DFT results

According to HISS, the •Si≡C3 defect near the Al2O3/4H-SiC(0001) interface (0.8 Å into the 4H-SiC from interface 1, the Si face, (0001), of 4H-SiC against Al2O3, total charge 0, reaction: Si• + NH3 → Si-NH2 + H) (remark: one path at one site in one model; an end point may not be fully relaxed; not checked against measurements) has a FS energy referenced to the separated reactants, neutral dangling bond and gas-phase NH3 of -0.19 eV. At the r2SCAN+rVV10 level, a Si dangling bond back-bonded to three O atoms near the interface of SiO2 on Si0.75Ge0.25(001) strained to Si (3.6 Å into the amorphous SiO2 from interface 2, total charge 0, reaction: Si• + NH3 → Si-NH2 + H) (remark: one path at one site in one model; the bonds that change differ from those named; an end point may not be fully relaxed; the products have a lower arrangement; not checked against measurements) shows a FS energy referenced to the separated reactants, neutral dangling bond and gas-phase NH3 of -0.43 eV.